DFT results

anatase HfO2 [I41/amd]; GGA-PBEsol; CBM effective mass: 0.58 m0
Si5C3 [P-43m], +1.5% biaxial strain in the (001) plane; GGA-PBE; average volume per atom: 13.0 Å^3/atom
Ga3As2Sb [I-4m2]; RPBE; elastic stiffness coefficient c44: 41.35 GPa; Poisson's ratio (Voigt–Reuss–Hill average): 0.228; empirically predicted hardness HV: 5.068 GPa; longitudinal sound speed in the polycrystalline material: 4.374 km/s; aggregate shear-wave velocity VS: 2.596 km/s; θD from the mean sound velocity: 286.3 K
MnBaAsCl [Cm, monoclinic], (001) biaxial strain, ε = +1.2%; rev-vdW-DF2; magnetic moment per atom: 0.00 μ_B/atom